Calculated properties

At the DFT-r2SCAN level, Mg3ZnO4 in Pm-3m, No. 221 ((001)-plane biaxial strain: +2%) (remark: doubtful) shows a lowest optical-branch frequency at the BZ center (negative for an imaginary mode) of 185.4 cm^-1.

At the DFT-PBE level, cubic SrRuO3 in Pm-3m shows a formation energy from the elements of -1.75 eV/atom.